Computed values

crystal; case; theory; aluminum–bromine distance for the bond that the reaction forms [Å]; Mayer bond order for the aluminum–bromine bond established in the course of the reaction
the reactant complex of the gas-phase ligand exchange SiBr(CH3)3 + Al(CH3)3 → Si(CH3)4 + Al(CH3)2Br; singlet; ωB97X-D3(BJ); 2.70; 0.30